Simulation summary

ordered Mg0.5Cd0.5SnAs2 in #82, free carriers (electrons) / r²SCAN + spin-orbit coupling (remark: The undoped crystal's own electrons and holes change the coefficient by 10 μV/K or more up to 10¹⁸ per cm³ at 900 K, and the second set's often at heavier doping and lower temperature too. Those values hang on the gap, and on giving electrons and holes the same relaxation time. r2SCAN usually makes a gap too narrow. HSE06 gives these bands a gap of 0.80 eV) / maximum power factor divided by relaxation time at 900 K with a Seebeck coefficient magnitude of at least 100 μV/K: 4.6 ×10¹⁰ W/(m K² s)
Ba2CdAs2 in #36, free carriers (electrons) / HSE06 + spin-orbit coupling / maximum power factor divided by relaxation time at 300 K: 1.6 ×10¹⁰ W/(m K² s) / maximum power factor divided by relaxation time at 600 K: 5.7 ×10¹⁰ W/(m K² s) / maximum power factor divided by relaxation time at 900 K: 12 ×10¹⁰ W/(m K² s)
Ga4SnSb2Se in #121, p-type carriers / HSE06 + spin-orbit coupling / maximum power factor divided by relaxation time at 300 K with a Seebeck coefficient magnitude of at least 100 μV/K: 4.8 ×10¹⁰ W/(m K² s) / maximum power factor divided by relaxation time at 600 K with a Seebeck coefficient magnitude of at least 100 μV/K: 21 ×10¹⁰ W/(m K² s)
BaSnO2 in P21/c, electrons / HSE06 + spin-orbit coupling / maximum power factor divided by relaxation time at 300 K: 4.2 ×10¹⁰ W/(m K² s) / maximum power factor divided by relaxation time at 600 K: 14 ×10¹⁰ W/(m K² s) / maximum power factor divided by relaxation time at 900 K: 25 ×10¹⁰ W/(m K² s)
ordered Ga0.2Al0.8Sb in #44, p-type carriers / r²SCAN + spin-orbit coupling (remark: The undoped crystal's own electrons and holes change the coefficient by 10 μV/K or more up to 10¹⁸ per cm³ at 900 K, and the second set's often at heavier doping and lower temperature too. Those values hang on the gap, and on giving electrons and holes the same relaxation time. r2SCAN usually makes a gap too narrow. HSE06 gives these bands a gap of 1.38 eV) / maximum power factor divided by relaxation time at 900 K with a Seebeck coefficient magnitude of at least 100 μV/K: 32 ×10¹⁰ W/(m K² s)
SrAl2GeO6 in #15, free carriers (electrons) / HSE06 + spin-orbit coupling / maximum power factor divided by relaxation time at 300 K: 2.8 ×10¹⁰ W/(m K² s) / maximum power factor divided by relaxation time at 600 K: 7.6 ×10¹⁰ W/(m K² s) / maximum power factor divided by relaxation time at 900 K: 14 ×10¹⁰ W/(m K² s)
pyrochlore La2Hf2O7, free carriers (electrons) / r²SCAN + spin-orbit coupling / maximum power factor divided by relaxation time at 300 K: 23 ×10¹⁰ W/(m K² s) / maximum power factor divided by relaxation time at 600 K: 28 ×10¹⁰ W/(m K² s) / maximum power factor divided by relaxation time at 900 K: 27 ×10¹⁰ W/(m K² s)
YbZnSn in #186, free carriers (electrons) / r²SCAN + spin-orbit coupling (remark: The undoped crystal's own electrons and holes change the coefficient by 10 μV/K or more up to 10²¹ per cm³ at 300 K, up to 10²¹ at 600 K and up to 10²¹ at 900 K, and the second set's often at heavier doping and lower temperature too. Those values hang on the overlap, and on giving electrons and holes the same relaxation time. r2SCAN can close a real gap) / maximum power factor divided by relaxation time at 300 K: 27 ×10¹⁰ W/(m K² s) / maximum power factor divided by relaxation time at 600 K: 57 ×10¹⁰ W/(m K² s) / maximum power factor divided by relaxation time at 900 K: 75 ×10¹⁰ W/(m K² s)
RbBiS2 in #166, p-type carriers / HSE06 + spin-orbit coupling / maximum power factor divided by relaxation time at 300 K: 65 ×10¹⁰ W/(m K² s) / maximum power factor divided by relaxation time at 600 K: 84 ×10¹⁰ W/(m K² s) / maximum power factor divided by relaxation time at 900 K: 86 ×10¹⁰ W/(m K² s)
Ca5Ta4O15 in #164, free carriers (electrons) / r²SCAN + spin-orbit coupling / maximum power factor divided by relaxation time at 300 K with a Seebeck coefficient magnitude of at least 100 μV/K: 8.0 ×10¹⁰ W/(m K² s)
LiSr2SiO4F in #11, p-type carriers / r²SCAN + spin-orbit coupling / maximum power factor divided by relaxation time at 300 K: 12 ×10¹⁰ W/(m K² s) / maximum power factor divided by relaxation time at 600 K: 28 ×10¹⁰ W/(m K² s) / maximum power factor divided by relaxation time at 900 K: 36 ×10¹⁰ W/(m K² s)
ordered Mg0.5Cd0.5S in #115, p-type carriers / HSE06 + spin-orbit coupling / maximum power factor divided by relaxation time at 300 K with a Seebeck coefficient magnitude of at least 100 μV/K: 17 ×10¹⁰ W/(m K² s)
Ba2CaC6O6N6 in #148, free carriers (electrons) / r²SCAN + spin-orbit coupling / maximum power factor divided by relaxation time at 300 K: 17 ×10¹⁰ W/(m K² s) / maximum power factor divided by relaxation time at 600 K: 21 ×10¹⁰ W/(m K² s) / maximum power factor divided by relaxation time at 900 K: 21 ×10¹⁰ W/(m K² s)
AuBr in P42/ncm, electrons / HSE06 + spin-orbit coupling / maximum power factor divided by relaxation time at 300 K with a Seebeck coefficient magnitude of at least 100 μV/K: 14 ×10¹⁰ W/(m K² s)
Y3NbO7 in C2221, holes / r²SCAN + spin-orbit coupling / maximum power factor divided by relaxation time at 300 K: 6.8 ×10¹⁰ W/(m K² s) / maximum power factor divided by relaxation time at 600 K: 17 ×10¹⁰ W/(m K² s) / maximum power factor divided by relaxation time at 900 K: 23 ×10¹⁰ W/(m K² s)
SrLuCuS3 in Cmcm, holes / r²SCAN + spin-orbit coupling / maximum power factor divided by relaxation time at 300 K with a Seebeck coefficient magnitude of at least 100 μV/K: 9.3 ×10¹⁰ W/(m K² s)